First-principles data

* TaW₂Mo, (010) slab, ~11 Å thick, indexed on the ordered crystal's axes, outermost Mo replaced by Nb: DFT-PBEsol density of states within about 0.2 eV of the Fermi level 0.704 states/eV per atom
* (111) Cu3Au-type ZrPt₃ surface, 9.2 Å thick film: vdW-DF-cx (remark: doubtful) density of states within about 0.2 eV of the Fermi level 0.513 states/eV per atom
* HfNi2Cu in I4/mmm, (100) surface, 7.5 Å film: DFT (r2SCAN) density of states within about 0.2 eV of the Fermi level 0.835 states/eV per atom
* Nb2W5 in R-3m: DFT-PBEsol density of states within about 0.2 eV of the Fermi level 0.412 states/eV per atom, shear modulus (Hill average) 126.2 GPa, Young's modulus (Hill average) 329.2 GPa, elastic constant C11 444.8 GPa, elastic constant C12 193.0 GPa, elastic constant C13 205.5 GPa